DFT results

formula	case	functional	remark	defect level (-1/-2) above EV of 4H-SiC [eV]
a C vacancy with added H near the interface of nitrided SiO2 on the polar faces of 4H-SiC	3.8 Å into the 4H-SiC from interface 1, the Si face, (0001), of 4H-SiC against nitrided SiO2	HISS	one site in one model; one charge is only metastable; the passivant doesn't stay bonded at the defect; the defect moves or rebonds away from this site; the same calculation in HSE06 missed its lab check	3.68